1. Mg2Sn2As3 (R3m): PBE volume 24.0 Å³/atom